First-principles data

| compound | case | theory | remark | interatomic distance across the newly formed H–Al bond in the relaxed product [Å] |
|---|---|---|---|---|
| amorphous Al2O3 with 7.2 OH per 100 Å² of surface | reaction C4H11O3Si* + H2 → Si(nBu)(OH)3 + H* at a full inhibitor layer of butyltrihydroxysilane (bound by Si(nBu)(OH)3 + OH* → SiC4H11O3* + H2O; 3.6 per nm²), 1.11 nm² surface unit cell | r2SCAN+rVV10 | one patch of a glass that a learned potential made; the slab has a lower form | 1.60 |